Computed values

Within DFT-LDA, Ni$_4$CuAuAl$_{10}$ (C2, No. 5) (remark: doubtful: it includes the strain energy of another functional's geometry) is found to have an E$_{mix}$ (ref. Ni$_2$CuAl$_5$ and Ni$_2$AuAl$_5$, both P2) of -1.580 meV atom⁻¹.